We ran strained cells' levels (r2SCAN, without spin-orbit coupling) on Ga2Ag2Se3S (C2, No. 5) and found that its conduction-band deformation potential is 5.9 eV.
When Be3ZnTe4 (P-43m, No. 215) is calculated with strained cells' stresses (r2SCAN+rVV10), the P-wave modulus M as provided to AMSET is 108 GPa.
When ordered Hg0.25Cd0.75Te (P-43m, No. 215) is calculated with HSE06 with spin-orbit coupling, the offset of the lowest direct bandgap above the fundamental bandgap (HSE06 hybrid functional with spin–orbit interaction) is 0.00 eV and the HSE06 band gap reduction due to spin-orbit coupling is 0.30 eV.
When MgNi5Be4 (P4/mmm) is calculated with r2SCAN meta-GGA, the net transport spin polarization along the majority-spin direction is 0.00 %, the minimum plasma frequency over all directions is 5.31 eV, the free-carrier plasma frequency along the direction where it is highest is 5.70 eV, the bulk resistivity times mean free path, ρ_0λ is 11.5 10⁻¹⁶ Ω m², the ρ_0λ along the optimal transport axis is 10.9 10⁻¹⁶ Ω m² and the worst-axis ρλ product is 13.0 10⁻¹⁶ Ω m².
When AgTe2 (Pa-3, No. 205) is calculated with r2SCAN meta-GGA (remark: without scattering by electrons; metallic, and in good metals electrons carry most of the heat; the lattice part leaves out scattering by electrons, so may be too high), the r2SCAN-BTE κ_l ∥ a at 300 K is 0.72 W/m·K, the lattice thermal conductivity along the b axis at 300 K (BTE, r2SCAN) is 0.72 W/m·K, the κ_L along c at 300 K (r2SCAN-BTE) is 0.72 W/m·K, the average LTC at 300 K excluding isotope scattering, from r2SCAN Boltzmann transport calculations is 0.72 W/m·K and the LTC in the direction of easiest heat flow at 300 K from the phonon Boltzmann equation at the r2SCAN level is 0.72 W/m·K.
When Rb4TeO5 (I4, No. 79) is calculated with r2SCAN meta-GGA, the average volume per atom is 20.4 A^3/atom.
When Mg3Cr2O7 (Cmc21) (temperature: 300) is calculated with HSE06 hybrid DFT (remark: without scattering by spins), the maximum directional lattice thermal conductivity κ_lat at T = 300 K (BTE with HSE06 force constants) is 4.87 W/m·K, the isotropic average of κ_l at 300 K in the absence of isotopic disorder (HSE06 Boltzmann transport calculation) is 4.52 W/m·K, the κ_ph(300 K) along a from HSE06 Boltzmann transport calculations is 3.87 W/m·K, the lattice contribution to the thermal conductivity along b at 300 K (Boltzmann transport, HSE06 hybrid functional) is 4.87 W/m·K and the κ_L along c at 300 K (HSE06, phonon BTE) is 4.76 W/m·K.
We ran r2SCAN+rVV10 on SrCaLaBiO6 (Pc) and found that its average volume per atom is 14.7 A^3/atom.
We ran r2SCAN+rVV10 with the gap of HSE06, with independent particles on ordered ZnSe0.8S0.2 (R3m, No. 160) and found that its highest principal refractive index n_max (λ → ∞) is 2.43 and its effective single-oscillator energy is 6.2 eV.
When SmInS3 (Pnma) is calculated with r2SCAN+rVV10, the compression modulus is 89 GPa.
We ran r2SCAN meta-GGA on Ta5Ge3 (I4/mcm) and found that its width of the energy window where the principal components of Re ε differ in sign is 0.00 eV, its chroma in the L*a*b* color space is 4, its CIE L* is 76, its a* value is -1, its colour coordinate b* is 4 and its minimum ħω_p over polarizations is 3.89 eV.
When ScV2O6 (Cm) is calculated with HSE06, on the structure from r2SCAN+U, the ε_∞ (HSE06) is 4.10.
When Pb2TeSe (R-3m) is calculated with r2SCAN+rVV10, the formation energy from the elements is -0.57 eV/atom.
When Ti2Ga2O7 (C2/m, No. 12) is calculated with r2SCAN+U, the net spin moment is 0.00 μB/atom.
When Nb9ZrBa4O18 (I4/mmm, No. 139) is calculated with r2SCAN, for the best-conducting or the mean polarisation (remark: above a zero of ε1 at 0.86 eV that is too damped to count), the lowest plasmon energy ħω_p (highest-conductivity or averaged polarization) is 13.29 eV.
We ran r2SCAN's bands fitted to HSE06's (without spin-orbit coupling) on ordered In0.125Ga0.875As (F-43m, No. 216) (temperature: 600, bands: hse06, carriers: holes, doping: 19) and found that its electronic gap of the bands employed (HSE06 hybrid functional) is 1.12 eV.